compound, symmetry, case, theory, result
SnPd4Mn2Sb, #166, -, rev-vdW-DF2, density of electronic states g(E) within roughly 0.4 eV on either side of the Fermi level 0.507 states/eV per atom; near-EF spin polarization -16.54 %; highest spin moment of any atom 3.874 μ_B
Sn2CuAu2Ni3, #6, "neutral point defect Cu_Ni (site 3 of 3), periodic cell with 32 atoms", DFT (r2SCAN), density of electronic states g(E) within roughly 0.4 eV on either side of the Fermi level 0.509 states/eV per atom